Sn$_2$Si$_6$C$_2$Ge$_5$P in Cm, far configuration / DFT (r2SCAN) / mean density of states in a window of roughly ±0.4 eV centred on E$_F$ 0.152 states/eV per atom / defect–defect interaction energy (negative if attractive) 0.350 eV
CdK$_2$SiTe$_4$ in I$\bar{4}$2m, (100) slab, slab thickness = 4.2 Å / DFT (PBEsol) / electron affinity 3.29 eV
WSi$_4$C$_5$ in R3m, Nb dopant on a W site (NbW), 1/4 substitution / mBEEF (remark: doubtful: it includes the strain energy of another functional's geometry) / ΔE$_{sub}$ -1.16 eV
YSiTe$_3$ in P$\bar{3}$1m / MACE-MPA-0+D3(BJ) (machine-learned potential) / K$_0$ 19 GPa